Computed values

PBEsol+D3(BJ) gives lanthanum diiodide (LaI2) (space group I4/mmm, no. 139) a density of states within about 0.2 eV of the Fermi level of 0.396 states/eV per atom and a mean Fermi velocity of 4.429 10⁵ m/s.
WC gives a (11-20) slab of AlSrSi (space group P-6m2, no. 187) (thickness t = 8.5 Å) a density of states within about 0.2 eV of the Fermi level of 0.477 states/eV per atom.
LDA predicts that a (11-20) slab of Ti2CN (space group R-3m, no. 166) (thickness t = 4.5 Å) has a density of states within about 0.2 eV of the Fermi level of 0.427 states/eV per atom.
PBE gives a (001) slab of sodium (Na) (space group Pm-3n, no. 223) (thickness t = 10.8 Å) a density of states within about 0.2 eV of the Fermi level of 0.535 states/eV per atom.
PBE predicts that the (001) surface of Nb2CN (space group Pmmn) (18.8 Å film) has a density of states within about 0.2 eV of the Fermi level of 0.411 states/eV per atom.
revPBE predicts that a (001) slab of Cd2Au3 (space group C2/m, no. 12) (thickness t = 14.2 Å) has a density of states within about 0.2 eV of the Fermi level of 0.254 states/eV per atom.
r²SCAN gives LiAuSn2 (space group P-3m1) a density of states within about 0.2 eV of the Fermi level of 0.334 states/eV per atom and a mean Fermi velocity of 10.41 10⁵ m/s.
vdW-DF gives the (001) surface of Sr2AgO4 (space group I4/mmm) (18.7 Å film) (remark: doubtful) a density of states within about 0.2 eV of the Fermi level of 0.297 states/eV per atom.
PBE+D3(BJ) predicts that ZrHfSe2Te2 (space group Pm, no. 6) has a density of states within about 0.2 eV of the Fermi level of 0.211 states/eV per atom.
PBEsol predicts that a (100) slab of CoWSi (space group Pnma, no. 62) (thickness t = 12.0 Å) has a density of states within about 0.2 eV of the Fermi level of 0.852 states/eV per atom.
r²SCAN predicts that Pd2CoTi3Ge3 (space group Amm2, no. 38) has a density of states within about 0.2 eV of the Fermi level of 0.702 states/eV per atom.
PBEsol gives PdNiGe2 (space group Pmn21) a density of states within about 0.2 eV of the Fermi level of 0.273 states/eV per atom.
PBE gives a (100) slab of Ti2BC (space group P21/m, no. 11) (thickness t = 8.7 Å) a density of states within about 0.2 eV of the Fermi level of 0.354 states/eV per atom.
PBE predicts that a (10-10) slab of iron palladium (FePd) (space group R-3m, no. 166) (thickness t = 4.7 Å) has a density of states within about 0.2 eV of the Fermi level of 0.791 states/eV per atom, a spin polarisation near the Fermi level of -58.52 % and a largest spin moment on one atom of 2.985 μB.
PBE+D4 predicts that ZnSiCS (space group R3m, no. 160) has a density of states within about 0.2 eV of the Fermi level of 0.223 states/eV per atom and a mean Fermi velocity of 3.378 10⁵ m/s.
r²SCAN gives a (010) slab of PtCoFe2 (space group Immm, no. 71) (thickness t = 6.4 Å) a density of states within about 0.2 eV of the Fermi level of 0.719 states/eV per atom, a spin polarisation near the Fermi level of -61.85 % and a largest spin moment on one atom of 3.192 μB.
PBE+D3(BJ) gives NbMoS2Se2 (space group Pm) a density of states within about 0.2 eV of the Fermi level of 0.440 states/eV per atom.
PBEsol predicts that a (110) slab of rock-salt tantalum monocarbide (thickness t = 9.4 Å) has a density of states within about 0.2 eV of the Fermi level of 0.380 states/eV per atom.
LDA predicts that TiVGe2Si2 (space group F222) has a density of states within about 0.2 eV of the Fermi level of 0.347 states/eV per atom.
PBE gives a (100) slab of NbTiGeSi3 (space group C2, no. 5) (thickness t = 8.4 Å) a density of states within about 0.2 eV of the Fermi level of 0.563 states/eV per atom.
LDA predicts that a (010) slab of AlCrB3 (space group Cm, no. 8) (thickness t = 4.4 Å) (remark: doubtful) has a density of states within about 0.2 eV of the Fermi level of 0.528 states/eV per atom.
LDA gives a (001) film of Pd (about 10 Å thick) a density of states within about 0.2 eV of the Fermi level of 2.212 states/eV per atom.
PBEsol gives a (111) slab of L12 Pd3Au (space group Pm-3m, no. 221) (thickness t = 6.8 Å) a density of states within about 0.2 eV of the Fermi level of 1.617 states/eV per atom.
WC gives a (100) slab of δ-Ni3Nb (thickness t = 8.4 Å) a density of states within about 0.2 eV of the Fermi level of 0.750 states/eV per atom.